DFT results

| compound | functional | remark | activation barrier from the separately adsorbed reactants [eV] |
|---|---|---|---|
| reaction CH₃CH₂C(O)CHCHC* + O* → CH₃CHC(O)CHCHC* + OH* on the Rh(211) surface | optB88-vdW//rev-vdW-DF2 | the same calculation in rev-vdW-DF2 missed its lab check | 1.12 |
| reaction CH₃CH* + O* → CH₂CH* + OH* on the Mo(321) surface | RPBE//rev-vdW-DF2 | - | 1.15 |
| the reaction Ru(OH)* + H* → Ru* + H2O* on Ru(10-11) | RPBE//rev-vdW-DF2 | the saddle is only one stage's, and another may be higher; DFT didn't follow the whole path | 1.52 |
| reaction CH₃OH* + F* → CH₃O* + HF* on the Ir(211) surface | optB88-vdW//rev-vdW-DF2 | the same calculation in rev-vdW-DF2 missed its lab check; the saddle is mainly another motion than the bond's breaking | 0.23 |